Simulation summary

clean Si0.5Ge0.5(001)-2×1, band of the Si-H stretch of SiH bonded to Ge and two Si (one mode per cell) at the reacting site after the step AsH3(g) → AsH2* + H* (at the two atoms of one dimer (bare Si and bare Si)), cell area 2.5 nm² / rev-vdW-DF2 (remark: not checked against measurements; the product may have lower forms) / IR intensity per cell from the dynamic dipole normal to the surface: 14 km/mol